Calculated properties

Q: What does MACE-MPA-0 (machine-learned potential) give for Ca2SiGeO6 (space group R-3m) (2 + 2 superlattice)?
A: The shear modulus (Hill average) is 136.4 GPa, the Young's modulus (Hill average) is 326.3 GPa, the Poisson's ratio (Hill average) is 0.197, the longitudinal speed of sound in a polycrystal is 8.887 km/s, the transverse speed of sound in a polycrystal is 5.461 km/s and the elastic Debye temperature is 831.3 K.

Q: What does PET-OMat-S (machine-learned potential) give for FeRuN4 (space group No. 18) (m/n superlattice, m = 2, n = 2)?
A: The shear modulus (Hill average) is 172.0 GPa, the Young's modulus (Hill average) is 427.1 GPa, the Poisson's ratio (Hill average) is 0.241, the longitudinal speed of sound in a polycrystal is 8.486 km/s, the transverse speed of sound in a polycrystal is 4.954 km/s and the elastic Debye temperature is 804.4 K.

Task: estimate the PET-OMat-S (machine-learned potential) result for TiNbPt2Si2 (space group No. 14) (m/n superlattice, m = 2, n = 2).
Answer: shear modulus (Hill average) 87.89 GPa, Young's modulus (Hill average) 230.3 GPa, Poisson's ratio (Hill average) 0.310, longitudinal speed of sound in a polycrystal 5.459 km/s, transverse speed of sound in a polycrystal 2.865 km/s and elastic Debye temperature 385.3 K

Task: estimate the PET-OMat-S (machine-learned potential) result for IrFe2Co2Ni (space group No. 4) (m/n superlattice, m = 2, n = 2).
Answer: shear modulus (Hill average) 66.86 GPa, Young's modulus (Hill average) 172.4 GPa, Poisson's ratio (Hill average) 0.289, longitudinal speed of sound in a polycrystal 4.478 km/s, transverse speed of sound in a polycrystal 2.438 km/s and elastic Debye temperature 355.4 K

Task: estimate the PET-OMat-S (machine-learned potential) result for Ba2CuAgSb2 (space group No. 164) (m/n superlattice, m = 2, n = 2).
Answer: shear modulus (Hill average) 25.40 GPa, Young's modulus (Hill average) 63.04 GPa, Poisson's ratio (Hill average) 0.241, longitudinal speed of sound in a polycrystal 3.484 km/s, transverse speed of sound in a polycrystal 2.035 km/s and elastic Debye temperature 213.6 K

Q: What does PBEsol give for CrHfN2 (space group No. 141)?
A: The shear modulus (Hill average) is 152.3 GPa, the Young's modulus (Hill average) is 381.6 GPa, the elastic constant C11 is 535.7 GPa, the elastic constant C12 is 104.1 GPa, the elastic constant C13 is 109.0 GPa and the elastic constant C33 is 598.8 GPa.

Q: What does PET-OMat-S (machine-learned potential) give for Ni4AlGaSi2Ge4 (space group No. 1) (m/n superlattice, m = 1, n = 1)?
A: The shear modulus (Hill average) is 67.95 GPa, the Young's modulus (Hill average) is 173.2 GPa, the highest zone-centre vibration of the computed cell is 325.7 cm⁻¹, the Poisson's ratio (Hill average) is 0.274, the longitudinal speed of sound in a polycrystal is 5.776 km/s and the transverse speed of sound in a polycrystal is 3.222 km/s.

Task: estimate the PET-OMAD-S (machine-learned potential) result for TaRuGe (space group Pnma).
Answer: shear modulus (Hill average) 85.52 GPa, Young's modulus (Hill average) 227.5 GPa, highest zone-centre vibration of the computed cell 301.2 cm⁻¹, Poisson's ratio (Hill average) 0.330, longitudinal speed of sound in a polycrystal 5.090 km/s and transverse speed of sound in a polycrystal 2.563 km/s

Q: What does MACE-MPA-0 (machine-learned potential) give for ZnSnAsP (space group No. 24) (m/n superlattice, m = 1, n = 1)?
A: The shear modulus (Hill average) is 28.73 GPa, the Young's modulus (Hill average) is 75.30 GPa, the highest zone-centre vibration of the computed cell is 310.0 cm⁻¹, the Poisson's ratio (Hill average) is 0.311, the longitudinal speed of sound in a polycrystal is 4.630 km/s and the transverse speed of sound in a polycrystal is 2.427 km/s.

Q: What does MACE-MPA-0 (machine-learned potential) give for Lu6InPbC2 (space group No. 123) (m/n superlattice, m = 1, n = 1)?
A: The shear modulus (Hill average) is 63.79 GPa, the Young's modulus (Hill average) is 153.9 GPa, the Poisson's ratio (Hill average) is 0.207, the longitudinal speed of sound in a polycrystal is 4.050 km/s, the transverse speed of sound in a polycrystal is 2.463 km/s and the elastic Debye temperature is 288.9 K.

Q: What does PET-OMat-S (machine-learned potential) give for ScTiGa (space group No. 129)?
A: The shear modulus (Hill average) is 32.31 GPa, the Young's modulus (Hill average) is 85.62 GPa, the elastic constant C11 is 106.0 GPa, the elastic constant C12 is 86.05 GPa, the elastic constant C13 is 49.72 GPa and the elastic constant C33 is 151.2 GPa.

Q: What does PET-MAD-S 1.6 (machine-learned potential) give for Sr2Mg4CuAu (space group No. 12) (m/n superlattice, m = 2, n = 2)?
A: The shear modulus (Hill average) is 18.95 GPa, the Young's modulus (Hill average) is 48.21 GPa, the Poisson's ratio (Hill average) is 0.272, the longitudinal speed of sound in a polycrystal is 3.752 km/s, the transverse speed of sound in a polycrystal is 2.100 km/s and the elastic Debye temperature is 235.7 K.